Simulation summary

Task: estimate the SCAN result for ordered Mg0.6Zn0.3Cd0.1 (Cm) (remark: doubtful: it includes the strain energy of another functional's geometry).
Answer: mixing energy relative to Mg3Zn2 and Mg3Cd2 in the Immm structure 6.124 meV per atom

Q: What does DFT-r2SCAN give for ordered Mg0.6Zn0.2Cd0.2 (Cm) (remark: doubtful: the cell and its end members may not have kept one structure)?
A: The mixing energy relative to Mg3Zn2 and Mg3Cd2 in the Immm structure is 10.51 meV per atom.